Relaxed structures from a DFT study of Sn on As's site in InAl3As4 (P-43m)

They can include metastable forms and reference structures, such as a clean host or a free molecule. Learned potentials proposed many of the starting structures, and made any amorphous part.

A periodic cell (Al18As23In6Sn, charge -1), relaxed in r2SCAN with forces of up to 0.12 eV/Å left:
48
Lattice="-5.7807 -5.7807 5.7807 -5.7807 5.7807 5.7807 -5.7807 0 -11.5614" pbc="T T T"
As -7.322 1.514 -7.278
Al -8.618 -2.816 -5.861
In -11.548 -0.018 -5.776
In -5.753 0.031 -5.818
Al -8.687 2.884 -5.779
Sn -10.037 -4.256 -4.258
As -7.248 -1.459 -4.299
As -10.05 1.501 -4.278
Al -5.801 -2.878 -2.884
Al -8.67 -0.007 -2.893
Al -2.888 -0.01 -2.913
Al -11.554 2.883 -2.915
Al -5.752 2.858 -2.905
Al -11.632 -2.816 -2.839
As -7.265 -4.29 -1.479
As -10.075 -1.457 -1.467
As -4.269 -1.513 -1.514
As -13.04 1.514 -1.535
As -7.283 1.501 -1.511
As -10.049 4.212 -1.468
Al -8.665 -2.874 -0.016
In -11.578 0.036 0.04
In -5.776 -0.009 -0.016
Al -8.677 2.847 0.027
As -10.023 -4.279 1.483
As -13.034 -1.556 1.51
As -7.29 -1.492 1.501
As -4.271 1.513 1.46
As -7.282 4.248 1.503
As -10.059 1.507 1.556
Al -2.88 0.025 2.837
Al -5.795 -2.876 2.895
Al -14.402 -0.091 2.949
Al -8.671 -0.006 2.907
Al -5.771 2.862 2.874
As -7.306 -4.287 4.243
As -4.265 -1.454 4.214
As -4.288 4.242 4.245
As -10.06 -1.513 4.274
As -7.28 1.496 4.281
Al -8.655 -2.885 5.762
In -11.55 -0.007 5.802
Al -8.684 2.871 5.786
In -5.787 5.764 5.754
As -7.334 -1.46 7.288
As -10.075 1.516 7.303
As -7.302 4.251 7.262
Al -8.7 0.023 8.686

A periodic cell (Al18As23In6Sn, charge +1), relaxed in r2SCAN with forces of up to 0.10 eV/Å left:
48
Lattice="-5.7807 -5.7807 5.7807 -5.7807 5.7807 5.7807 -5.7807 0 -11.5614" pbc="T T T"
As -7.3 -1.51 -9.952
As -7.348 1.501 -7.208
Al -8.578 -2.805 -5.93
In -11.537 0.011 -5.764
In -5.715 0.034 -5.781
Al -8.662 2.889 -5.698
As -7.25 -1.483 -4.304
As -10.04 1.496 -4.253
Sn -9.928 -4.17 -4.145
Al -5.773 -2.883 -2.9
Al -11.798 -2.839 -2.857
Al -8.647 -0.014 -2.899
Al -2.875 -0.005 -2.887
Al -5.735 2.847 -2.867
Al -11.487 2.884 -2.867
As -10.062 -1.552 -1.566
As -7.282 -4.272 -1.52
As -15.76 -1.456 -1.455
As -4.262 -1.502 -1.499
As -12.993 1.507 -1.542
As -7.274 1.49 -1.494
As -10.019 4.208 -1.415
Al -8.66 -2.885 -0.019
In -11.526 -0.005 0.002
In -5.759 0.012 0.012
Al -8.633 2.841 0.063
As -10.001 -4.26 1.512
As -12.965 -1.563 1.508
As -7.302 -1.477 1.492
As -10.045 1.486 1.539
As -4.276 1.551 1.507
As -7.258 4.285 1.528
Al -5.785 -2.833 2.864
Al -8.653 0.014 2.918
Al -2.917 0.068 2.9
Al -5.766 2.925 2.929
Al -14.36 -0.187 2.968
As -4.283 -1.451 4.228
As -7.31 -4.184 4.27
As -10.061 -1.483 4.272
As -7.264 1.529 4.303
In -6.006 5.637 5.64
Al -8.712 -2.828 5.797
In -11.555 0.016 5.785
Al -8.664 2.903 5.798
As -7.366 -1.412 7.273
As -10.087 1.544 7.293
Al -8.681 0.091 8.672

A periodic cell (Al18As23In6Sn, charge +1, atomic moments summing to 1.1 μB), relaxed in r2SCAN with forces of up to 0.18 eV/Å left:
48
Lattice="-5.7807 -5.7807 5.7807 -5.7807 5.7807 5.7807 -5.7807 0 -11.5614" pbc="T T T"
As -7.366 1.479 -7.223
Al -8.497 -2.834 -5.94
In -11.561 -0.013 -5.773
In -5.744 0.032 -5.79
Al -8.706 2.887 -5.753
As -7.254 -1.489 -4.291
As -10.053 1.488 -4.282
Sn -10.023 -4.198 -4.233
Al -8.676 -0.014 -2.905
Al -2.883 -0.02 -2.896
Al -11.52 2.889 -2.934
Al -5.755 2.85 -2.887
Al -11.756 -2.834 -2.788
As -12.984 1.478 -1.584
As -7.272 -4.246 -1.506
As -15.822 -1.495 -1.509
As -10.071 -1.514 -1.519
As -4.272 -1.499 -1.501
As -7.293 1.491 -1.52
As -10.056 4.252 -1.489
Al -8.682 -2.878 -0.001
In -11.529 0.02 0.011
In -5.783 0.006 -0.001
Al -8.652 2.865 0.012
As -10.02 -4.28 1.508
As -12.999 -1.561 1.47
As -7.298 -1.492 1.496
As -1.539 -1.521 1.539
As -10.043 1.509 1.523
As -4.283 1.519 1.497
As -7.279 4.271 1.5
Al -5.801 -2.873 2.875
Al -8.665 0.005 2.898
Al -2.923 0.018 2.88
Al -11.538 2.906 2.88
Al -5.787 2.89 2.894
Al -14.276 -0.162 2.993
As -7.319 -4.242 4.255
As -10.063 -1.502 4.258
As -4.286 -1.505 4.258
As -7.277 1.502 4.284
In -5.895 5.715 5.709
Al -8.703 -2.872 5.777
In -11.549 -0.01 5.785
Al -8.674 2.886 5.771
As -7.349 -1.469 7.276
As -10.082 1.537 7.281
Al -8.705 0.038 8.653

A periodic cell (Al18As23In6Sn, charge +3), relaxed in r2SCAN:
48
Lattice="-5.7807 -5.7807 5.7807 -5.7807 5.7807 5.7807 -5.7807 0 -11.5614" pbc="T T T"
As -7.34 -1.514 -9.988
As -7.436 1.448 -7.172
Al -8.458 -2.759 -5.904
In -5.692 0.111 -5.801
Al -8.772 2.876 -5.731
As -7.174 -1.405 -4.324
As -10.098 1.484 -4.272
Sn -9.713 -3.905 -3.825
Al -8.634 0.031 -2.956
Al -2.894 -0.015 -2.885
Al -5.745 2.839 -2.89
Al -11.561 2.862 -2.925
Al -11.928 -2.826 -2.697
As -7.402 -4.209 -1.666
As -10.027 -1.558 -1.624
As -13.055 1.486 -1.584
As -15.829 -1.465 -1.486
As -4.281 -1.511 -1.515
As -7.284 1.498 -1.521
As -10.113 4.195 -1.441
In -11.574 0.021 -0.063
Al -8.678 -2.852 0.012
In -5.77 0.014 -0.015
Al -8.654 2.826 0.025
As -12.993 -1.588 1.418
As -9.989 -4.248 1.508
As -7.277 -1.482 1.478
As -10.052 1.443 1.481
As -4.302 1.523 1.517
As -7.316 4.277 1.496
Al -11.509 2.92 2.8
Al -5.81 -2.873 2.872
Al -8.656 -0.008 2.886
Al -2.974 0.002 2.901
Al -5.81 2.901 2.898
Al -14.14 -0.463 3.187
As -10.071 -1.499 4.239
As -7.332 -4.21 4.274
As -4.307 -1.534 4.283
As -7.296 1.505 4.279
In -6.02 5.639 5.645
Al -8.744 -2.871 5.796
In -11.558 -0.056 5.782
In -5.794 -0.004 5.766
Al -8.682 2.89 5.759
As -10.117 1.542 7.247
As -7.352 -1.472 7.259
Al -8.74 0.038 8.629

A periodic cell (Al18As23In6Sn, charge +3, atomic moments summing to 1 μB), relaxed in r2SCAN:
48
Lattice="-5.7807 -5.7807 5.7807 -5.7807 5.7807 5.7807 -5.7807 0 -11.5614" pbc="T T T"
As -7.307 -1.516 -10.002
As -7.348 1.461 -7.243
Al -8.475 -2.681 -6.051
In -5.729 0.032 -5.802
Al -8.698 2.864 -5.749
As -7.273 -1.501 -4.264
As -10.065 1.487 -4.29
Sn -9.738 -3.985 -3.944
Al -8.668 0.034 -2.905
Al -2.883 -0.024 -2.885
Al -5.746 2.835 -2.868
Al -11.527 2.865 -2.923
Al -11.859 -2.688 -2.709
As -13.033 1.474 -1.571
As -7.313 -4.253 -1.544
As -15.779 -1.502 -1.515
As -10.031 -1.522 -1.531
As -4.274 -1.509 -1.51
As -7.28 1.489 -1.504
As -10.08 4.191 -1.445
Al -8.683 -2.907 0.024
In -11.575 0.024 0.015
In -5.784 -0.018 -0.009
Al -8.635 2.839 0.036
As -10.033 -4.299 1.521
As -12.99 -1.593 1.464
As -7.302 -1.503 1.485
As -10.035 1.471 1.506
As -4.298 1.52 1.481
As -7.288 4.28 1.506
Al -5.801 -2.876 2.846
Al -2.933 0.04 2.849
Al -8.657 -0.014 2.896
Al -11.515 2.875 2.868
Al -5.792 2.89 2.881
Al -14.249 -0.316 3.074
As -10.057 -1.509 4.248
As -4.324 -1.46 4.216
As -7.302 -4.216 4.269
As -7.29 1.515 4.267
In -5.997 5.577 5.574
Al -8.723 -2.875 5.782
In -11.544 -0.051 5.779
In -5.793 0.026 5.763
Al -8.676 2.886 5.758
As -7.355 -1.441 7.239
As -10.101 1.538 7.251
Al -8.726 0.055 8.623

A periodic cell (Al18As23In6Sn, atomic moments summing to 0.6 μB), relaxed in r2SCAN with forces of up to 0.18 eV/Å left:
48
Lattice="-5.7807 -5.7807 5.7807 -5.7807 5.7807 5.7807 -5.7807 0 -11.5614" pbc="T T T"
As -7.302 -1.516 -10.008
As -7.329 1.511 -7.235
Al -8.597 -2.808 -5.897
In -11.542 0.004 -5.761
In -5.729 0.034 -5.788
Al -8.667 2.893 -5.732
As -7.25 -1.471 -4.297
As -10.039 1.506 -4.259
Sn -9.992 -4.229 -4.221
Al -5.787 -2.877 -2.885
Al -8.657 -0.009 -2.89
Al -2.875 -0.004 -2.889
Al -11.515 2.89 -2.885
Al -5.738 2.855 -2.88
Al -11.713 -2.826 -2.845
As -7.273 -4.281 -1.497
As -15.8 -1.493 -1.488
As -10.07 -1.499 -1.509
As -4.266 -1.501 -1.5
As -13.009 1.516 -1.534
As -7.276 1.499 -1.498
As -10.029 4.215 -1.434
Al -8.661 -2.877 -0.014
In -11.544 0.022 0.027
In -5.765 0.009 0.008
Al -8.649 2.85 0.052
As -10.006 -4.267 1.506
As -12.991 -1.556 1.514
As -7.294 -1.481 1.502
As -4.269 1.54 1.493
As -7.263 4.275 1.52
As -10.048 1.504 1.554
Al -5.789 -2.85 2.889
Al -8.658 0.01 2.918
Al -2.895 0.053 2.878
Al -5.766 2.903 2.912
Al -14.379 -0.14 2.959
As -4.273 -1.445 4.227
As -7.303 -4.233 4.269
As -10.057 -1.491 4.278
As -7.269 1.519 4.3
In -5.875 5.727 5.732
Al -8.682 -2.849 5.785
In -11.547 0.015 5.797
Al -8.672 2.895 5.797
As -7.348 -1.431 7.288
As -10.078 1.537 7.307
Al -8.686 0.063 8.687

A periodic cell (Al18As23In6Sn, charge +2, atomic moments summing to 1.6 μB), relaxed in r2SCAN:
48
Lattice="-5.7807 -5.7807 5.7807 -5.7807 5.7807 5.7807 -5.7807 0 -11.5614" pbc="T T T"
As -7.301 -1.505 -10.022
As -7.326 1.482 -7.237
Al -8.486 -2.692 -5.989
In -11.56 0.031 -5.775
In -5.737 0.031 -5.773
Al -8.694 2.89 -5.749
As -10.052 1.504 -4.27
Sn -9.98 -4.198 -4.187
As -7.262 -1.485 -4.25
Al -8.662 0.032 -2.886
Al -2.879 -0.015 -2.879
Al -11.531 2.893 -2.914
Al -5.746 2.861 -2.864
Al -11.781 -2.694 -2.701
As -7.258 -4.253 -1.48
As -15.807 -1.506 -1.512
As -10.026 -1.489 -1.488
As -4.266 -1.5 -1.497
As -13.024 1.492 -1.539
As -7.273 1.505 -1.495
As -10.067 4.232 -1.454
Al -8.665 -2.893 0.03
In -11.548 0.034 0.032
In -5.775 -0.006 0.002
Al -8.635 2.865 0.035
As -10.027 -4.28 1.527
As -13.005 -1.551 1.487
As -7.289 -1.49 1.504
As -10.028 1.5 1.527
As -4.289 1.528 1.495
As -7.277 4.285 1.515
Al -5.797 -2.876 2.873
Al -8.654 -0.003 2.909
Al -2.909 0.041 2.859
Al -11.524 2.887 2.894
Al -5.792 2.892 2.896
Al -14.252 -0.206 3.079
As -4.307 -1.456 4.237
As -7.302 -4.238 4.27
As -10.049 -1.499 4.272
As -7.284 1.515 4.285
In -5.879 5.698 5.685
Al -8.698 -2.88 5.785
In -11.525 -0.024 5.809
Al -8.667 2.896 5.775
As -7.33 -1.45 7.264
As -10.068 1.543 7.286
Al -8.708 0.045 8.661

A periodic cell (Al36As47In12Sn, charge -1), relaxed in r2SCAN:
96
Lattice="5.7807 11.5614 5.7807 5.7807 5.7807 -11.5614 -5.7807 11.5614 -5.7807" pbc="T T T"
Sn 1.528 18.88 -15.81
Al -0.007 14.462 -14.456
Al 2.888 23.11 -14.451
Al 2.937 17.26 -14.401
As 4.275 13.065 -13.064
As 4.287 18.846 -13.052
As 4.26 24.642 -13.08
As 1.506 15.796 -13.029
Al 2.895 8.674 -11.563
In 5.785 11.55 -11.555
In 0.005 11.583 -11.566
In 0.003 17.37 -11.595
Al 2.887 20.242 -11.572
In 5.772 23.142 -11.568
Al 2.896 14.434 -11.547
In 5.792 17.371 -11.548
As 1.513 13.078 -10.053
As 7.288 13.07 -10.05
As 4.282 15.843 -10.062
As -1.492 15.856 -10.077
As 1.508 18.859 -10.058
As 4.275 21.628 -10.061
As 7.286 24.634 -10.054
As 4.23 10.098 -10.049
As 7.298 18.856 -10.043
Al 0.002 8.679 -8.671
Al 2.859 11.574 -8.664
Al 0.014 14.465 -8.705
Al 5.776 14.455 -8.671
Al 2.891 17.342 -8.678
Al 8.668 17.343 -8.672
Al 5.784 20.244 -8.676
Al 2.887 23.124 -8.67
Al 5.704 8.734 -8.611
As 4.212 7.312 -7.258
As 1.483 10.074 -7.271
As -1.482 13.092 -7.347
As 4.258 13.08 -7.289
As 1.505 15.844 -7.295
As 7.28 15.836 -7.284
As 10.027 18.849 -7.313
As 4.271 18.861 -7.301
As 1.5 21.626 -7.283
As 7.282 21.626 -7.284
As 4.264 24.638 -7.291
As 7.261 10.103 -7.245
Al -2.835 14.514 -5.854
Al 2.889 2.898 -5.776
In -0.005 5.803 -5.775
Al -2.896 8.681 -5.785
Al 2.854 8.684 -5.762
In -0.036 11.589 -5.776
In 5.769 11.599 -5.751
Al 8.659 14.446 -5.768
Al 2.882 14.46 -5.779
In 0.026 17.38 -5.79
In 5.782 17.357 -5.785
Al 2.903 20.248 -5.784
As 1.505 7.298 -4.264
As -1.471 10.016 -4.273
As 4.263 10.065 -4.273
As 1.499 13.079 -4.269
As 4.277 15.846 -4.28
As 10.033 15.821 -4.286
As -1.467 15.884 -4.299
As 1.531 18.865 -4.283
As 7.289 18.854 -4.272
As 4.287 21.631 -4.285
As 7.277 13.084 -4.248
Al -0.005 2.893 -2.884
Al -2.891 5.783 -2.89
Al 2.895 5.793 -2.919
Al 0.011 8.654 -2.882
Al 5.778 8.68 -2.894
Al 2.879 11.562 -2.887
Al -0.015 14.462 -2.891
Al 5.775 14.467 -2.876
Al 2.889 17.343 -2.892
Al 8.673 17.337 -2.891
Al 0.009 20.227 -2.901
Al 2.888 23.117 -2.888
As 1.51 4.317 -1.549
As 4.268 7.3 -1.519
As 1.497 10.062 -1.497
As 4.259 13.081 -1.507
As 1.498 15.846 -1.504
As 7.276 15.849 -1.492
As 4.268 18.857 -1.515
As 1.494 21.6 -1.529
Al 2.887 8.674 -0.001
In 5.774 11.577 0.003
Al 2.883 14.463 0.006
As 4.275 10.056 1.501
As 7.288 13.074 1.509
As 4.277 15.846 1.501
In 5.763 11.556 5.762

A periodic cell (Al36As47In12Sn, charge +1), relaxed in r2SCAN:
96
Lattice="5.7807 11.5614 5.7807 5.7807 5.7807 -11.5614 -5.7807 11.5614 -5.7807" pbc="T T T"
Al 0.019 14.411 -14.422
Al 2.964 17.167 -14.372
As 4.267 13.051 -13.066
As 4.256 24.617 -13.077
As 1.502 15.767 -13.006
In -0.013 11.576 -11.559
In -0.001 17.347 -11.578
Al 2.873 20.2 -11.583
Al 2.907 14.41 -11.532
As 4.19 10.114 -10.085
As 1.504 13.068 -10.052
As -1.505 15.838 -10.077
As 4.286 15.833 -10.061
As 1.503 18.838 -10.061
As 4.257 21.607 -10.085
As 7.278 24.604 -10.052
As 7.287 18.852 -10.047
Al 5.529 8.675 -8.657
Al -2.877 11.578 -8.697
Al 2.838 11.573 -8.658
Al 5.778 14.447 -8.673
Al 0.024 14.475 -8.71
Al 2.892 17.33 -8.681
Al 8.649 17.329 -8.684
Al 0 20.224 -8.68
Al 5.756 20.226 -8.687
Al 2.877 23.094 -8.68
Al 8.665 23.103 -8.665
As 7.256 9.984 -7.359
As -1.454 13.07 -7.363
As 1.479 10.054 -7.278
As 4.262 13.065 -7.301
As 1.511 15.84 -7.288
As 7.279 15.838 -7.279
As 4.256 18.851 -7.299
As 10.015 18.91 -7.312
As 1.491 21.609 -7.286
As 7.243 21.622 -7.299
As 4.245 24.615 -7.301
As 4.169 7.263 -7.231
Al -2.828 14.51 -5.954
In 11.354 17.232 -5.91
Al 2.836 8.682 -5.75
In 5.763 11.544 -5.811
In -0.019 11.574 -5.778
Al 2.885 14.445 -5.781
Al 8.651 14.434 -5.789
In 5.758 17.348 -5.79
In 0.02 17.372 -5.79
Al 2.886 20.234 -5.787
Al 8.606 20.253 -5.775
Al -2.874 8.638 -5.743
As 1.497 7.277 -4.269
As -1.444 9.992 -4.273
As 4.275 10.047 -4.285
As 7.279 13.044 -4.286
As 1.507 13.058 -4.277
As -1.496 15.837 -4.307
As 4.27 15.831 -4.287
As 7.259 18.845 -4.273
As 1.515 18.866 -4.251
As 4.267 21.612 -4.285
Sn -4.168 13.134 -4.188
As 10.037 15.817 -4.214
Al 0.011 2.91 -2.923
Al 2.901 5.792 -2.928
Al 0.023 8.626 -2.867
Al 2.886 11.544 -2.895
Al -0.006 14.434 -2.907
Al 5.756 14.432 -2.9
Al 2.882 17.32 -2.891
Al 8.604 17.337 -2.866
Al -0.014 20.238 -2.878
Al 5.762 20.233 -2.885
As 1.496 4.327 -1.567
As 4.272 7.288 -1.519
As 1.51 10.043 -1.5
As -1.495 13.048 -1.505
As 4.255 13.059 -1.516
As 1.489 15.825 -1.511
As 7.247 15.81 -1.503
As 4.253 18.84 -1.517
As 1.548 21.642 -1.464
In 0.007 5.777 0.002
Al 2.896 8.664 -0.001
In 0.019 11.555 0.005
In 5.773 11.566 -0.013
Al 2.877 14.441 -0.009
Al 8.664 14.448 -0.004
In -0.01 17.331 -0.009
In 5.764 17.346 0.001
As 1.509 7.289 1.508
As 4.279 10.061 1.508
As 7.28 13.064 1.497
As 4.257 15.832 1.49
Al 2.876 5.756 2.86

A periodic cell (Al36As47In12Sn, atomic moments summing to 0.6 μB), relaxed in r2SCAN:
96
Lattice="5.7807 11.5614 5.7807 5.7807 5.7807 -11.5614 -5.7807 11.5614 -5.7807" pbc="T T T"
Al 2.942 17.196 -14.395
As 4.255 13.042 -13.082
As 4.244 24.615 -13.09
As 1.49 15.766 -13.029
Al 2.89 14.408 -11.552
In -0.012 17.345 -11.599
Al 2.865 20.209 -11.59
In 5.758 23.114 -11.581
As 4.193 10.09 -10.081
As 1.497 13.058 -10.066
As 7.272 13.054 -10.068
As -1.513 15.832 -10.092
As 4.271 15.823 -10.073
As 1.491 18.835 -10.072
As 7.277 18.842 -10.059
As 4.252 21.603 -10.087
As 7.268 24.608 -10.067
Al 2.836 11.559 -8.671
Al 5.765 14.436 -8.684
Al 0.009 14.459 -8.723
Al 2.877 17.323 -8.692
Al 8.642 17.321 -8.692
Al 5.754 20.22 -8.694
Al 2.869 23.095 -8.689
Al 8.65 23.1 -8.683
Al 5.772 25.986 -8.671
Al 5.597 8.689 -8.646
As -1.477 13.066 -7.376
As 4.173 7.272 -7.256
As 1.466 10.05 -7.288
As 7.241 10.029 -7.317
As 4.247 13.06 -7.307
As 1.492 15.832 -7.301
As 7.265 15.825 -7.293
As 4.248 18.841 -7.312
As 10.002 18.87 -7.33
As 1.48 21.606 -7.299
As 7.245 21.611 -7.304
As 4.24 24.614 -7.309
Al -2.843 14.494 -5.93
In 11.433 17.288 -5.863
Al 2.831 8.673 -5.768
In -0.042 11.568 -5.789
In 5.757 11.558 -5.797
Al 2.869 14.44 -5.794
Al 8.641 14.427 -5.792
In 5.755 17.34 -5.8
In 0.001 17.36 -5.798
Al 2.875 20.225 -5.8
Al 8.623 20.231 -5.793
In 5.761 23.129 -5.794
As 1.488 7.274 -4.279
As -1.47 9.987 -4.286
As 4.257 10.046 -4.292
As 1.489 13.054 -4.287
As 7.263 13.05 -4.279
As -1.505 15.838 -4.316
As 4.257 15.827 -4.297
As 10.02 15.809 -4.262
As 1.507 18.849 -4.28
As 7.26 18.835 -4.284
As 4.262 21.605 -4.301
Sn -4.226 13.089 -4.241
Al 2.887 5.779 -2.937
Al 0.004 8.626 -2.886
Al 5.764 8.659 -2.91
Al 2.868 11.54 -2.903
Al -0.026 14.433 -2.911
Al 5.749 14.435 -2.904
Al 2.87 17.317 -2.903
Al 8.621 17.322 -2.889
Al -0.019 20.219 -2.902
Al 5.757 20.222 -2.902
Al 2.883 23.112 -2.917
As 1.488 4.308 -1.576
As 4.255 7.281 -1.532
As 1.49 10.039 -1.509
As -1.509 13.042 -1.509
As 4.242 13.056 -1.525
As 1.477 15.822 -1.52
As 7.243 15.815 -1.511
As 4.245 18.837 -1.528
As 1.503 21.61 -1.51
In -0.011 5.757 -0.012
Al 2.878 8.655 -0.011
In 0.001 11.559 -0.002
In 5.759 11.559 -0.019
Al 2.866 14.438 -0.016
Al 8.649 14.439 -0.014
In 5.755 17.344 -0.01
Al 2.88 20.21 0.003
As 4.264 10.048 1.492
As 7.27 13.054 1.492
As 4.252 15.827 1.481
Al 2.866 5.749 2.863
Al 5.768 14.45 2.861

A periodic cell (Al36As47In12Sn, charge +2, atomic moments summing to 1.6 μB), relaxed in r2SCAN:
96
Lattice="5.7807 11.5614 5.7807 5.7807 5.7807 -11.5614 -5.7807 11.5614 -5.7807" pbc="T T T"
As 1.466 15.794 -13.02
Al 2.908 14.424 -11.541
In 0 17.359 -11.532
Al 2.878 20.218 -11.535
As 4.237 10.093 -10.079
As 1.498 13.055 -10.068
As -1.51 15.828 -10.062
As 4.276 15.833 -10.058
As 4.278 21.609 -10.065
As 1.508 18.84 -10.034
Al 2.858 11.58 -8.655
Al 0.028 14.469 -8.704
Al 5.785 14.454 -8.665
Al 2.897 17.331 -8.663
Al 0.002 20.234 -8.667
Al 5.774 20.223 -8.674
Al 2.888 23.098 -8.673
Al 5.781 25.979 -8.678
Al 5.589 8.815 -8.512
As 1.499 10.048 -7.29
As 7.292 10.066 -7.269
As -1.462 13.042 -7.343
As 4.269 13.072 -7.296
As 1.503 15.831 -7.281
As 7.281 15.844 -7.283
As 4.268 18.847 -7.294
As 1.497 21.614 -7.283
As 7.274 21.61 -7.289
As 4.26 24.623 -7.302
As 4.217 7.259 -7.242
Al -2.731 14.596 -5.97
Al 2.857 8.688 -5.752
In 0.028 11.578 -5.78
In 5.759 11.597 -5.757
Al 8.655 14.443 -5.794
Al 2.895 14.454 -5.778
In 5.771 17.348 -5.785
In 0.027 17.379 -5.802
Al 2.888 20.229 -5.793
Al 8.638 20.227 -5.774
In 5.766 23.118 -5.795
As 1.492 7.273 -4.283
As -1.46 10.013 -4.313
As 4.282 10.05 -4.279
As 1.527 13.059 -4.274
As 7.298 13.068 -4.26
As -1.485 15.849 -4.271
As 4.279 15.834 -4.285
As 10.041 15.819 -4.253
As 1.521 18.85 -4.262
As 7.274 18.85 -4.269
As 4.271 21.609 -4.288
Sn -4.231 13.14 -4.231
Al 2.906 5.799 -2.922
Al 0.019 8.642 -2.873
Al 2.899 11.549 -2.886
Al 0.028 14.439 -2.903
Al 5.768 14.448 -2.893
Al 2.889 17.318 -2.893
Al 8.636 17.336 -2.894
Al -0.013 20.224 -2.905
Al 5.766 20.231 -2.891
Al 2.886 23.118 -2.925
Al -2.735 11.354 -2.734
As 1.483 4.311 -1.544
As -1.519 7.277 -1.518
As 4.267 7.29 -1.513
As 1.505 10.051 -1.506
As -1.509 13.078 -1.51
As 4.267 13.066 -1.515
As 1.499 15.828 -1.504
As 7.274 15.826 -1.509
As 4.26 18.843 -1.52
As -1.507 18.85 -1.507
As 1.53 21.599 -1.521
In 0.008 5.811 0.007
Al 2.897 8.672 0.003
In 0.021 11.545 0.019
In 5.777 11.567 -0.011
Al 2.888 14.441 -0.007
Al 8.67 14.449 -0.013
In -0.005 17.335 -0.006
In 5.765 17.336 -0.015
Al 2.882 20.199 0.003
As 1.51 7.298 1.51
As 4.279 10.063 1.499
As 1.507 13.072 1.507
As 7.292 13.068 1.494
As 4.272 15.829 1.493
As 1.507 18.83 1.508
Al 2.885 5.798 2.885
Al 2.88 11.55 2.879
Al 5.786 14.446 2.858
Al 2.887 17.316 2.887
As 4.256 13.1 4.257
In 5.683 11.468 5.683

A periodic cell (Al18As23In6Sn, charge +3), relaxed in HSE06:
48
Lattice="-5.7807 -5.7807 5.7807 -5.7807 5.7807 5.7807 -5.7807 0 -11.5614" pbc="T T T"
As -7.344 -1.518 -9.989
As -7.446 1.437 -7.165
Al -8.452 -2.752 -5.897
In -5.683 0.12 -5.804
Al -8.777 2.874 -5.726
As -7.165 -1.391 -4.324
As -10.101 1.476 -4.273
Sn -9.678 -3.839 -3.747
Al -8.627 0.042 -2.953
Al -2.901 -0.006 -2.892
Al -5.745 2.839 -2.891
Al -11.561 2.857 -2.927
Al -11.938 -2.811 -2.659
As -7.419 -4.195 -1.686
As -10.022 -1.544 -1.621
As -13.059 1.485 -1.579
As -15.821 -1.475 -1.502
As -4.279 -1.513 -1.516
As -7.28 1.503 -1.519
As -10.123 4.188 -1.433
In -11.57 0.026 -0.055
Al -8.681 -2.846 0.011
In -5.774 0.003 -0.021
Al -8.657 2.824 0.025
As -12.991 -1.586 1.415
As -9.988 -4.24 1.505
As -7.276 -1.485 1.482
As -10.05 1.443 1.483
As -4.311 1.516 1.5
As -7.321 4.276 1.496
Al -11.505 2.923 2.794
Al -5.803 -2.873 2.872
Al -8.652 -0.005 2.887
Al -2.982 0.009 2.89
Al -5.805 2.893 2.885
Al -14.112 -0.492 3.227
As -10.067 -1.5 4.235
As -7.332 -4.209 4.266
As -4.3 -1.531 4.284
As -7.29 1.506 4.278
In -6.059 5.581 5.585
Al -8.741 -2.875 5.797
In -11.563 -0.069 5.776
In -5.795 -0.007 5.765
Al -8.688 2.881 5.759
As -10.132 1.535 7.236
As -7.345 -1.476 7.264
Al -8.741 0.047 8.618

A periodic cell (Al18As23In6Sn, charge +2, net moment 3 μB), relaxed in HSE06:
48
Lattice="-5.7807 -5.7807 5.7807 -5.7807 5.7807 5.7807 -5.7807 0 -11.5614" pbc="T T T"
As -7.303 -1.508 -10.017
As -7.324 1.478 -7.235
Al -8.474 -2.676 -6
In -11.56 0.035 -5.774
In -5.739 0.031 -5.763
Al -8.692 2.888 -5.746
As -10.052 1.505 -4.27
Sn -9.981 -4.201 -4.19
As -7.265 -1.489 -4.243
Al -8.664 0.035 -2.887
Al -2.878 -0.014 -2.882
Al -11.532 2.89 -2.914
Al -5.747 2.864 -2.863
Al -11.791 -2.679 -2.687
As -7.262 -4.247 -1.484
As -15.798 -1.51 -1.516
As -10.019 -1.493 -1.489
As -4.265 -1.498 -1.498
As -13.021 1.488 -1.535
As -7.275 1.507 -1.497
As -10.075 4.232 -1.451
Al -8.665 -2.894 0.035
In -11.536 0.033 0.033
In -5.776 -0.005 0
Al -8.637 2.866 0.035
As -10.028 -4.278 1.531
As -13.005 -1.548 1.484
As -7.286 -1.491 1.506
As -10.024 1.502 1.531
As -4.293 1.527 1.493
As -7.277 4.282 1.515
Al -5.794 -2.879 2.869
Al -8.654 -0.004 2.91
Al -2.911 0.046 2.857
Al -11.52 2.887 2.894
Al -5.79 2.89 2.894
Al -14.24 -0.218 3.096
As -4.311 -1.452 4.234
As -7.302 -4.235 4.267
As -10.05 -1.499 4.275
As -7.284 1.516 4.283
In -5.894 5.677 5.665
Al -8.699 -2.882 5.785
In -11.532 -0.021 5.805
Al -8.669 2.895 5.774
As -7.332 -1.449 7.261
As -10.069 1.539 7.281
Al -8.707 0.05 8.659

A periodic cell (Al18As23In6Sn, charge +1), relaxed in HSE06:
48
Lattice="-5.7807 -5.7807 5.7807 -5.7807 5.7807 5.7807 -5.7807 0 -11.5614" pbc="T T T"
As -7.302 -1.508 -9.958
As -7.345 1.501 -7.211
Al -8.566 -2.791 -5.931
In -11.545 0.012 -5.767
In -5.72 0.03 -5.787
Al -8.662 2.887 -5.702
As -7.243 -1.478 -4.295
As -10.044 1.498 -4.258
Sn -9.897 -4.14 -4.123
Al -8.647 -0.007 -2.899
Al -2.881 -0.003 -2.892
Al -11.491 2.883 -2.866
Al -5.736 2.852 -2.868
Al -11.795 -2.832 -2.848
As -10.056 -1.545 -1.559
As -7.269 -4.269 -1.502
As -15.764 -1.461 -1.461
As -4.262 -1.496 -1.495
As -12.995 1.507 -1.538
As -7.271 1.493 -1.493
As -10.018 4.215 -1.424
Al -8.66 -2.886 -0.01
In -11.533 -0.01 0.004
In -5.764 0.01 0.01
Al -8.632 2.85 0.058
As -10.013 -4.266 1.508
As -12.974 -1.564 1.51
As -7.297 -1.476 1.494
As -10.044 1.487 1.527
As -4.279 1.545 1.508
As -7.256 4.29 1.528
Al -5.783 -2.835 2.864
Al -8.658 0.014 2.913
Al -2.92 0.066 2.904
Al -11.547 2.895 2.884
Al -5.774 2.918 2.924
Al -14.343 -0.18 2.979
As -4.287 -1.451 4.234
As -7.312 -4.187 4.27
As -10.056 -1.485 4.275
As -7.268 1.525 4.303
In -6.042 5.598 5.597
Al -8.712 -2.832 5.802
In -11.547 0.008 5.788
Al -8.669 2.899 5.794
As -7.362 -1.417 7.274
As -10.085 1.54 7.294
Al -8.678 0.089 8.672
